DFT results

LDA predicts that Zr3As (space group P63/mmc, No. 194) has a density of states within about 0.2 eV of the Fermi energy of 1.095 states/eV per atom.

LDA gives MnCoPtNi (space group Pmmm) (-1.5% biaxial strain in the (001) plane) a density of states within about 0.2 eV of the Fermi energy of 1.177 states/eV per atom, an average Fermi velocity of 2.632 10⁵ m/s, an electron spin polarization in an energy window around EF of 39.03 % and a highest spin magnetic moment among all atomic sites of 2.582 μB.

GFN1-xTB (tight binding) predicts that rock-salt germanium carbide has a density of states within about 0.2 eV of the Fermi energy of 0.469 states/eV per atom, an average Fermi velocity of 5.410 10⁵ m/s, a Hill shear modulus of 106.6 GPa, an aggregate Young's modulus Y (VRH) of 262.9 GPa, an elastic stiffness c11 of 291.3 GPa and an elastic stiffness c12 of 100.7 GPa.

SCAN predicts that BaCaRu2O6 (space group I-42m, No. 121) has a density of states within about 0.2 eV of the Fermi energy of 0.780 states/eV per atom.

PBEsol predicts that a 2D sheet of W4STe7 has a density of states within about 0.2 eV of the Fermi energy of 0.231 states/eV per atom.

LDA predicts that L12 TaIr3 (space group Pm-3m) has a density of states within about 0.2 eV of the Fermi energy of 0.360 states/eV per atom and an average Fermi velocity of 6.224 10⁵ m/s.

PBEsol predicts that Ag4CuInSn2 (space group Pm, No. 6) (biaxially strained by -2% in the (010) plane) has a density of states within about 0.2 eV of the Fermi energy of 0.317 states/eV per atom and an average in-plane stress (tensile positive) of -1.770 GPa.

LDA predicts that CoNiGe2 (space group Pmn21) (+4.5% shear strain between [001] and [010]) has a density of states within about 0.2 eV of the Fermi energy of 0.381 states/eV per atom.